Simulation summary

- Br-covered GaAs(110) at a coverage of 3.0 Br atoms/nm², starting from the clean surface, reaction Br(g) → Br(surface), 1.35 nm² slab cell: RPBE//r2SCAN+rVV10 (remark: r2SCAN+rVV10 missed its lab check on metals; a rebuilt layer, which a real surface needn't reach) cumulative average reaction energy up to this coverage, starting from zero -2.35 eV
- Ge(111):H (1 ML H on the top Ge atoms) after adsorption of 21.7 O per nm², reaction O(g) → O(surface), 1.25 nm² slab cell: rev-vdW-DF2//r2SCAN+rVV10 (remark: r2SCAN+rVV10 missed its lab check on metals; a rebuilt layer, which a real surface needn't reach) cumulative average reaction energy up to this coverage, starting from zero -5.59 eV
- initially bare GaN(10-10), after adsorbing 2.0 H per nm², reaction H(g) → H(surface), 0.99 nm² cell: HSE06//r2SCAN+rVV10 (remark: not checked against measurements) cumulative average reaction energy up to this coverage, starting from zero -3.21 eV
- 4H-SiC(0001) with a full H monolayer on the surface Si atoms, after 3.1 nm⁻² of the H have been replaced by Br, reaction H(surface) + HBr(g) → Br(surface) + H2(g), 0.98 nm² slab cell: HSE06//r2SCAN+rVV10 (remark: r2SCAN+rVV10 missed its lab check on metals; on the hexagonally stacked one of this polytype's two terraces) cumulative average reaction energy up to this coverage, starting from zero -0.68 eV, incremental reaction energy, averaged from 1.0 per nm² up to this coverage -0.67 eV